An In atom (with a share of the trapped electrons; neighbours O at 2.15, 2.29, 2.31 and 2.54 Å; nearest metal In at 2.86 Å; 3.44 Å from the defect) at interstitial H (charge -1; as a hydroxyl; nearest metals In at 2.6 Å, Zn at 2.6 Å, Ga at 3.0 Å, Ga at 3.0 Å and Ga at 3.1 Å) in amorphous InGaZnO4 of low density (5.24 g/cm³) was studied in r²SCAN (remark: such values missed their lab check, which had only other elements; a learned potential made the glass; metals trap two of the electrons, and in HSE06 such forms are almost never as stable as charge +1), where its ¹¹⁵In quadrupole coupling C_Q (eQV_zz/h) equals -378 MHz and its asymmetry parameter of the nuclear quadrupole interaction equals 0.78.